Compound, System, Functional, Remark, Ga 1s BE shift (initial state only) vs. mean Ga BE of the defect-free film [eV], Defect-induced initial-state shift in the Ga 1s binding energy of the same atom [eV]
amorphous form of Ga2O3, "Ga atom (bonded to 5 O; 2.46 Å from the defect) at interstitial H (charge +1; as a hydroxyl; nearest metals Ga at 2.5 Å, Ga at 2.5 Å, Ga at 2.7 Å, Ga at 2.9 Å and Ga at 3.1 Å)", r2SCAN, "not checked against measurements; a learned potential made the glass; without the cell's charged background, about 0.2 eV higher per unit of positive charge; with the core hole its sign may differ", 0.07, 0.42
amorphous In-Ga-O with In:Ga = 1:2, "Ga atom (bonded to 4 O; to 5 O without the defect; 2.70 Å from the defect) at an O vacancy holding two H (charge +2; as one H on metal and a hydroxyl; the missing O was bonded to 2 In and 1 Ga; nearest metals Ga at 1.9 Å, In at 2.3 Å, In at 2.4 Å, In at 3.4 Å and Ga at 3.5 Å)", r2SCAN, "not checked against measurements; a learned potential made the glass; includes a lasting rearrangement of the glass; without the cell's charged background, about 0.2 eV higher per unit of positive charge; with the core hole its sign may differ", 0.21, 0.11
amorphous Ga-Zn-O with Ga:Zn = 5:1, "Ga atom (bonded to 4 O; 3.27 Å from the defect) at an O vacancy with one H 2.1 Å away (charge -1; as H on metal; the missing O was bonded to 3 Ga; the metals nearest to the vacant site are Ga at 1.5 Å, Ga at 1.7 Å, Ga at 2.5 Å, Ga at 3.5 Å and Zn at 3.5 Å)", r2SCAN, "not checked against measurements; a learned potential made the glass; metals trap two of the electrons; without the cell's charged background, about 0.2 eV higher per unit of positive charge; with the core hole its sign may differ", -0.17, -0.35
amorphous Ga-Zn-O with Ga:Zn = 1:1, "Ga atom (bonded to 4 O; to 5 O without the defect; 2.63 Å from the defect) at an O vacancy (charge +2; the missing O was bonded to 2 Ga and 1 Zn; nearest metals Zn at 1.6 Å, Ga at 2.2 Å, Ga at 2.6 Å, Zn at 3.2 Å and Ga at 3.3 Å)", r2SCAN, "not checked against measurements; a learned potential made the glass; includes a lasting rearrangement of the glass; without the cell's charged background, about 0.2 eV higher per unit of positive charge; with the core hole its sign may differ", 0.28, 0.48
amorphous InGaZnO_x (In/Ga/Zn molar ratio 1/3/2), "Ga atom (bonded to 4 O; 3.10 Å from the defect) at an O vacancy (charge +2; the missing O was bonded to 2 Ga; nearest metals Ga at 1.6 Å, Ga at 2.7 Å, Zn at 2.8 Å, Ga at 3.1 Å and In at 3.5 Å)", r2SCAN, "not checked against measurements; a learned potential made the glass; includes a lasting rearrangement of the glass; without the cell's charged background, about 0.2 eV higher per unit of positive charge; with the core hole its sign may differ", -0.04, 0.01
amorphous In-Ga-Zn oxide (In:Ga:Zn = 1:4:1), "Ga atom (with a share of the trapped electrons; neighbours O at 1.93, 1.93 and 1.94 Å; nearest metal Zn at 2.47 Å; 1.46 Å from the defect) at an O vacancy (charge 0; the missing O was bonded to 2 Ga and 1 Zn; nearest metals Zn at 1.3 Å, Ga at 1.5 Å, Ga at 2.9 Å, Ga at 3.2 Å and Ga at 3.3 Å)", r2SCAN, not checked against measurements; a learned potential made the glass; with the core hole its sign may differ, 0.23, -0.18
amorphous In-Ga oxide (In:Ga = 1:5), "Ga atom (bonded to 4 O; 3.96 Å from the defect) at an O vacancy with one H 4.1 Å away (charge +1; as H on metal; the missing O was bonded to 3 Ga; the metals nearest to the vacant site are Ga at 2.2 Å, Ga at 2.6 Å, Ga at 2.9 Å, Ga at 3.1 Å and Ga at 3.1 Å)", r2SCAN, "not checked against measurements; a learned potential made the glass; without the cell's charged background, about 0.2 eV higher per unit of positive charge; with the core hole its sign may differ", 0.22, 0.07
amorphous InGaZnO_x (In/Ga/Zn molar ratio 3/2/1), "Ga atom (bonded to 5 O; 2.43 Å from the defect) at interstitial H (charge -1; as a hydroxyl; nearest metals Ga at 2.4 Å, In at 2.7 Å, Ga at 2.8 Å, Ga at 3.0 Å and Ga at 3.0 Å)", r2SCAN, "not checked against measurements; a learned potential made the glass; metals trap two of the electrons, and in HSE06 such forms are almost never as stable as charge +1; without the cell's charged background, about 0.2 eV higher per unit of positive charge; with the core hole its sign may differ", -0.31, 0.12